Computed values

Crystal & Case & Functional & Remark & ΔE_ads of the pre-reaction complex (negative when bound) [eV] & E(separated products) − E(separated reactants) [eV] & ΔE from infinitely separated reactants to infinitely separated products for the best of the sites tested [eV] & Reaction energy from isolated reactants to adsorbed products (before desorption) [eV] & Volatile by-product desorption energy [eV] \\
\hline
α-cristobalite SiO2(101) with a single-silanol density of 4.9 nm⁻² & reaction O-Sn(OMe)3* + NH3 → O-Sn(NH2)(OMe)2* + MeOH (co-reactant's ligand exchange; following O-H* + Sn(OMe)4 → O-Sn(OMe)3* + MeOH; the grafted Sn is bonded to one O and one OH of the surface), simulation cell of area 1.63 nm² & rev-vdW-DF2//r2SCAN+rVV10 & not checked against measurements & -1.07 & 0.39 & 0.10 & -0.50 & 0.89 \\